r²SCAN gives a substitutional Au impurity at the Al site (Au$_\text{Al}$) (15-fold site) in iron aluminum silicide (Fe$_{3}$Al$_{2}$Si$_{3}$) (space group P$\bar{1}$, No. 2) (1 out of 8) an a of 4.565 Å, a b of 6.276 Å, a lattice parameter c of 7.476 Å, a ⟨d$_{NN}$⟩ (dopant site, 15-fold coordination) of 2.800 Å and a relative change in volume per atom of 1.189 %.
GGA-PBEsol predicts that gallium germanide (Ga$_{8}$Ge) (space group C2, No. 5) has an a of 8.413 Å, a b of 15.69 Å and a lattice parameter c of 8.474 Å.
r²SCAN gives a substitutional Pb impurity at the Bi site (Pb$_\text{Bi}$) in rhombohedral Ba$_{2}$BiTaO$_{6}$ (1 out of 4) an a of 6.093 Å, a lattice parameter c of 14.71 Å, a ⟨d$_{NN}$⟩ (dopant site, 6-fold coordination) of 2.333 Å and a relative change in volume per atom of -0.267 %.
r²SCAN gives Sr2WO4 (space group Fmmm) an a of 5.535 Å, a b of 5.545 Å, a lattice parameter c of 12.94 Å, a ρ$_{calc}$ of 7.077 g/cm^3, a ⟨d$_{NN}$⟩ of 2.137 Å and a mean bond length at the W site for 6-fold coordination of 2.009 Å.